First-principles data

intermetallic Ca3LaMnBi5 in No. 12 | DFT-r2SCAN | site magnetic moment (max.): 4.38 μB | magnetic polarization J: 0.00 T | magnitude of the spin polarization at the Fermi level: 0.00 % | E(lowest non-FM order) − E(FM): -15 meV per magnetic atom
Mn2Ir3O8 in P4332 | r2SCAN+U (remark: the magnetic order is undecided) | site magnetic moment (max.): 3.95 μB | magnetic polarization J: 0.29 T | magnitude of the spin polarization at the Fermi level: 62 % | E(lowest non-FM order) − E(FM): -32 meV per magnetic atom
Ca3MoO5 (calcium molybdenum oxide) in No. 9 | DFT-HSE06 (remark: the magnetic order is undecided) | site magnetic moment (max.): 1.08 μB | magnetic polarization J: 0.20 T | E(lowest non-FM order) − E(FM): 0.0 meV per magnetic atom
SrY2NiO5 (strontium yttrium nickel oxide) in No. 62 | r2SCAN+U | site magnetic moment (max.): 1.60 μB | magnetic polarization J: 0.00 T | E(lowest non-FM order) − E(FM): -2 meV per magnetic atom